DFT-HSE06 predicts that ordered Rb₃AsTe₀.₅Se₁.₅S₂ (Cm) has a theoretical least direct gap of 2.42 eV, a density of 3.36 g/cm³ and an energy above competing phases of 39 meV/atom.

DFT-HSE06 predicts that CrS (P2₁/c) has a theoretical least direct gap of 2.09 eV.

DFT-r2SCAN gives Sc3O4Br (P21/m) a theoretical least direct gap of 4.00 eV.

DFT-HSE06 predicts that CsAg(NO₃)F (P-6m2) has a theoretical least direct gap of 4.13 eV.

DFT-r2SCAN predicts that Cu₃NbO₄ (P-1) has a theoretical least direct gap of 1.12 eV.

DFT-r2SCAN gives Ca₃(O₃)(SeO₃)₃ (P1) a theoretical least direct gap of 0.60 eV.

DFT-HSE06 predicts that ZnMo2O7 (P-1) has a theoretical least direct gap of 3.58 eV.

DFT-HSE06 gives Fe3Ga5O12 (P-3m1) a theoretical least direct gap of 3.21 eV, a density of 5.67 g/cm³ and an energy above competing phases of 102 meV/atom.

r²SCAN+U predicts that SrMnO₂(SO₄) (P2₁/c) has a theoretical least direct gap of 2.21 eV.

DFT-r2SCAN predicts that LaRhSiO₅ (P2₁2₁2₁) (ISPIN = 1) has a theoretical least direct gap of 1.50 eV.

r²SCAN+rVV10 predicts that CuGa₃Rh₂S₈ (C2/m) (ISPIN = 1) has a theoretical least direct gap of 1.11 eV.

DFT-r2SCAN predicts that Ag₂IrWO₆ (P2₁/m) has a theoretical least direct gap of 0.47 eV.

r²SCAN+U gives AgFe₄F₁₄ (P2₁/m) a theoretical least direct gap of 1.60 eV.

r²SCAN+U predicts that Ca₅MgFe₄(CO₂)₂(CO₃)₁₂ (P1) has a theoretical least direct gap of 2.47 eV.

DFT-r2SCAN predicts that Ba₂Mg₃O₅ (Cmcm) has a theoretical least direct gap of 2.37 eV.

DFT-r2SCAN gives Bi₂CrSbS₆ (P2₁/m) a theoretical least direct gap of 1.34 eV.

r²SCAN+U+rVV10 gives TiTaF₇ (Cm) a theoretical least direct gap of 0.58 eV.

DFT-r2SCAN predicts that CuIn₂GeO₆ (Ibca) has a theoretical least direct gap of 1.42 eV.

r²SCAN+rVV10 predicts that AgZnBSe₃ (I2₁2₁2₁) has a theoretical least direct gap of 1.52 eV.

DFT-HSE06 gives Ga₂V₃S₆ (P-3m1) a theoretical least direct gap of 1.49 eV.

DFT-HSE06 gives Cs₂Mn₃S₄ (Ibam) a theoretical least direct gap of 3.59 eV.

DFT-r2SCAN gives SiP2O7 (C2/c) (no spin) a theoretical least direct gap of 6.84 eV.

DFT-r2SCAN gives Ca₃TeSe₂ (Cmcm) a theoretical least direct gap of 1.82 eV.

r²SCAN+rVV10 gives Sn₂(PO₄)F (P2₁/c) a theoretical least direct gap of 3.57 eV.

DFT-r2SCAN gives Lu₂Zn₂O₅ (P6₃/mmc) a theoretical least direct gap of 2.19 eV.

DFT-r2SCAN gives BaZn4O5 (Amm2) a theoretical least direct gap of 2.01 eV.

DFT-HSE06 predicts that AuGeP (P2₁/c) has a theoretical least direct gap of 0.89 eV.

DFT-HSE06 gives Sr₂CaH₆ (P-62m) a theoretical least direct gap of 4.78 eV.

r²SCAN+U gives Sr2Cu3O5 (Cmmm) a theoretical least direct gap of 1.59 eV.

DFT-HSE06 gives BaCe₂O₂N₂ (R-3m) a theoretical least direct gap of 2.06 eV.

DFT-HSE06 predicts that ordered Mg₀.₅Hg₀.₅Se₀.₅S₀.₅ (R3m) has a theoretical least direct gap of 1.24 eV.

r²SCAN+U+rVV10 predicts that VMoF₈ (Amm2) has a theoretical least direct gap of 1.25 eV.